First-principles data

When GB diffusion of Zn in the Σ5 (210)[001] symmetric tilt GB of fcc Cu is calculated with DFT (PBEsol) (remark: the same calculation in r2SCAN missed its lab check), the migration energy of the substitutional zinc–copper vacancy complex along [12̄0] is 0.53 eV and the Em(Zn_i) along [001], interstitial or interstitialcy is 0.65 eV.